the reaction Hf(NH3)F2* → Hf(NH2)(HF)F* on Hf/N-terminated HfN(100) | r2SCAN+rVV10//rev-vdW-DF2 (remark: the same calculation in rev-vdW-DF2 missed its lab check; the path's real top is probably higher; probably too high; only an estimate, as no saddle converged) | activation barrier from the adsorbed reactant: 2.68 eV
conversion of adsorbed cyclic CCHCHCHCH into adsorbed CHCHCHCCH on NiAl(100) with Al termination | r2SCAN+rVV10//rev-vdW-DF2 (remark: the same calculation in rev-vdW-DF2 missed its lab check) | activation barrier from the adsorbed reactant: 1.61 eV
CH₃CH₂CH₂CH₂* → CH₃CH₂CH₂CH* + H* on the Mo/Si-terminated (110) surface of tetragonal MoSi₂ | optB88-vdW//rev-vdW-DF2 (remark: the same calculation in rev-vdW-DF2 missed its lab check) | activation barrier from the adsorbed reactant: 0.72 eV
splitting of adsorbed H₂ into 2 adsorbed hydrogen atoms on the molybdenum (110) surface bearing 1.7 acetylacetonate groups per square nanometer, 1.75 nm² cell, acac: acetylacetonate | optB88-vdW//rev-vdW-DF2 (remark: the same calculation in rev-vdW-DF2 missed its lab check on clean surfaces' barriers; the search may have missed a lower arrangement of the layer) | activation barrier from the adsorbed reactant: 0.13 eV | reverse activation barrier from the separately adsorbed products: 1.24 eV | energy of the transition state relative to the gas-phase reactant: -0.24 eV
elementary step NbCl₅* → NbCl₄* + Cl* on NbSi₂(101̄2) (Si termination) with N(CH₃)₂ pre-adsorbed at 3.3 per nm², 1.53 nm² cell | optB88-vdW//rev-vdW-DF2 (remark: the same calculation in rev-vdW-DF2 missed its lab check on clean surfaces' barriers; the layer rearranges into a higher form than its reference, and a lower one may exist; the saddle has no imaginary mode on a rigid slab; the surface itself rearranges; the search may have missed a lower arrangement of the layer) | activation barrier from the adsorbed reactant: 0.13 eV
reaction Co(tmeda)Cl2* → CoCl2* + tmeda* on Co/Si-terminated CoSi(100) precovered with 6.4 Cl per nm², 1.56 nm² cell, tmeda: tetramethylethylenediamine | rev-vdW-DF2 (remark: this method missed its lab check on clean surfaces' barriers; the barrier may be far too high, as the path may not begin at the reactant's lowest pose; only an estimate, as no saddle converged) | activation barrier from the adsorbed reactant: 0.71 eV
HCOOH* → CHOH* + O* on Rh(100) | RPBE//rev-vdW-DF2 | activation barrier from the adsorbed reactant: 1.16 eV | energy of the transition state relative to the gas-phase reactant: 0.99 eV
splitting of an adsorbed H₂ molecule into 2 H adatoms on H-precovered Ru(101̄5), initial H coverage 14.8 nm⁻², 1.35 nm² cell | RPBE//rev-vdW-DF2 (remark: an adsorbed state may be short-lived; it may split as it lands; the layer has a lower arrangement that the search missed) | activation barrier from the adsorbed reactant: 0.06 eV
dissociation of Zn(acac)* into Zn* and acac* on Pt(111), acac: acetylacetonate | rev-vdW-DF2 (remark: this method missed its lab check) | activation barrier from the adsorbed reactant: 1.03 eV
the reaction CHCHC* → CHC* + CH* on Al/Cu-terminated θ-CuAl2(101) | optB88-vdW//rev-vdW-DF2 (remark: the same calculation in rev-vdW-DF2 missed its lab check) | activation barrier from the adsorbed reactant: 1.52 eV
reaction AlH3(N(CH3)3)* → AlH2(N(CH3)3)* + H* on Al-terminated RuAl(100) precovered with 3.1 (Cp) per nm², 1.61 nm² cell | RPBE//rev-vdW-DF2 (remark: the reactant is unbound in this method, so this means little) | activation barrier from the adsorbed reactant: 1.13 eV
reaction SiHCl3* → SiHCl2* + Cl* on Si-terminated CoSi2(111) precovered with 2.7 Me-amd per nm², 1.49 nm² cell, Me-amd: N,N'-dimethylacetamidinate | rev-vdW-DF2 (remark: this method missed its lab check on clean surfaces' barriers; the layer has a lower arrangement that the search missed; the barrier may be too low, as DFT didn't follow the whole path) | activation barrier from the adsorbed reactant: 0.80 eV | energy of the transition state relative to the gas-phase reactant: 0.38 eV
the reaction Ir(C2H4)2(Cp)* → Ir(C2H4)(Cp)* + C2H4* on Ir(111) precovered with 3.7 NH per nm², 1.61 nm² cell | r2SCAN+rVV10//rev-vdW-DF2 (remark: the same calculation in rev-vdW-DF2 missed its lab check on clean surfaces' barriers; the layer has a lower arrangement that the search missed; the search may have missed a lower arrangement of the layer; a lower path, on which other bonds change too, may exist; DFT didn't follow the whole path) | activation barrier from the adsorbed reactant: 1.83 eV | energy of the transition state relative to the gas-phase reactant: 0.68 eV
reaction AlI₃* → AlI₂* + I* on Al/Ir-terminated IrAl(110) precovered with 4.9 I per nm², 1.02 nm² cell | rev-vdW-DF2 (remark: this method missed its lab check on clean surfaces' barriers) | activation barrier from the adsorbed reactant: 0.47 eV | energy of the transition state less that on the clean surface, both relative to the gas: 2.75 eV
dissociation of adsorbed SiH₃Cl into adsorbed SiH₃ and adsorbed Cl on the Si-terminated (101̄2) surface of TaSi₂ precovered with 9.2 Cl per nm², 1.53 nm² cell | optB88-vdW//rev-vdW-DF2 (remark: the same calculation in rev-vdW-DF2 missed its lab check on clean surfaces' barriers; the surface itself rearranges; the layer rearranges into a lower form than its reference; the layer has a lower arrangement that the search missed; the barrier may be too high, as the path starts above the reactants' lowest state; counts from the reactant's rearranged layer; the top may be too high, as its layer is in a higher form than the reactant's; may include a further rebuilding of the surface; the layer is metastable) | activation barrier from the adsorbed reactant: 2.96 eV
SiH₂Br₂* → SiHBr₂* + H* on W(110) | r2SCAN+rVV10//rev-vdW-DF2 (remark: the same calculation in rev-vdW-DF2 missed its lab check; it probably has a faster way to split; the saddle is mainly another motion than the bond's breaking; further bonds break past the saddle) | activation barrier from the adsorbed reactant: 0.24 eV | energy of the transition state relative to the gas-phase reactant: -3.07 eV
reaction CH₃CH₂CH₂CH₂* → CH₃CH₂CH₂CH* + H* on Si-terminated ZrSi₂(021) (axes c < a < b) | rev-vdW-DF2 (remark: this method missed its lab check) | activation barrier from the adsorbed reactant: 1.05 eV
SiH₃Cl(ads) → SiH₃(ads) + Cl(ads) on tetragonal WSi₂(112) (Si termination, Si precoverage 14.5 nm⁻²), 1.24 nm² cell | RPBE//rev-vdW-DF2 (remark: the surface itself rearranges; the layer rearranges into a lower form than its reference; an adsorbed state may be short-lived; the search may have missed a lower arrangement of the layer) | activation barrier from the adsorbed reactant: 0.59 eV
CH₂C* → CHC* + H* on Al/Cu-terminated η2-CuAl(001) (axes b < c < a) | optB88-vdW//rev-vdW-DF2 (remark: the same calculation in rev-vdW-DF2 missed its lab check) | activation barrier from the adsorbed reactant: 1.10 eV
fluorine transfer from adsorbed SiF₃N(CH₃)₂ to the Si-terminated HfSi(210) surface (b < c < a setting) to form adsorbed SiF₂N(CH₃)₂ | RPBE//rev-vdW-DF2 (remark: the barrier may be too low, as DFT didn't follow the whole path; DFT didn't follow the whole path; the reactant is unbound in this method, so this means little) | activation barrier from the adsorbed reactant: 0.42 eV
the reaction RuF5* → RuF4* + F* on Ru/Si-terminated CsCl-type RuSi(110) precovered with 7.2 CH3 per nm², 0.97 nm² cell | optB88-vdW//rev-vdW-DF2 (remark: the same calculation in rev-vdW-DF2 missed its lab check on clean surfaces' barriers; the surface itself rearranges; the layer rearranges into a higher form than its reference, and a lower one may exist; the saddle has no imaginary mode on a rigid slab; the saddle is mainly another motion than the bond's breaking) | activation barrier from the adsorbed reactant: 0.52 eV
surface reaction AlFI₃* → AlFI₂* + I* on aluminum-terminated D023-ZrAl₃(110) | rev-vdW-DF2 (remark: this method missed its lab check) | activation barrier from the adsorbed reactant: 0.37 eV
the reaction SiI2N(CH3)2* → N(CH3)2* + SiI2* on Si/Ti-terminated Ti5Si3(0001) | rev-vdW-DF2 (remark: this method missed its lab check; the program warned about an electronic state) | activation barrier from the adsorbed reactant: 1.24 eV
the reaction RhF6* → RhF5* + F* on Si-terminated MnP-type RhSi(011) (axes b < a < c) precovered with 12.6 H per nm², 1.58 nm² cell | optB88-vdW//rev-vdW-DF2 (remark: the same calculation in rev-vdW-DF2 missed its lab check on clean surfaces' barriers; it may split as it lands) | activation barrier from the adsorbed reactant: 0.15 eV
reaction Al(N(CH3)2)3* → Al(N(CH3)2)2* + N(CH3)2* on Al/Sc-terminated Al3Sc(111) precovered with 10.3 Sc per nm², 2.03 nm² cell | r2SCAN+rVV10//rev-vdW-DF2 (remark: the same calculation in rev-vdW-DF2 missed its lab check on clean surfaces' barriers; the surface itself rearranges; may include the slab's own magnetism) | activation barrier from the adsorbed reactant: 0.28 eV | energy of the transition state relative to the gas-phase reactant: -3.88 eV | energy of the transition state less that on the clean surface, both relative to the gas: -2.26 eV